{"formula": "NaGe2N3", "sg": "Cmc2_1", "case": "(110)-oriented surface", "xc": "DFT-r2SCAN", "valence band maximum below the vacuum level [eV]": 4.82}
{"formula": "Cd3Te2S", "sg": "P3m1", "case": "(11-20)-oriented surface", "xc": "r²SCAN+rVV10", "valence band maximum below the vacuum level [eV]": 5.65}